WC run on zirconium tin sulfide (ZrSn3S8), 2D form finished: electron affinity χ = 6.04 eV
PBEsol run on Bi3SbTe6, 2D form, in-plane ε_xx = ε_yy = -3% finished: electron affinity χ = 3.91 eV
PBEsol run on tungsten molybdenum selenide (WMoSe4), 2D form, in-plane ε_xx = ε_yy = +1% finished: electron affinity χ = 3.81 eV
r2SCAN run on GeSSe, 2D form (remark: doubtful) finished: electron affinity χ = 5.93 eV
PBE run on WO2, sheet finished: electron affinity χ = 5.29 eV
WC run on BiIn3Se3Te3, 2D form (remark: doubtful) finished: electron affinity χ = 5.30 eV
PBE run on MgMnBr4, sheet finished: electron affinity χ = 3.92 eV
PBEsol run on HfZrS2Se2, sheet, +1% biaxial strain in its plane finished: electron affinity χ = 5.19 eV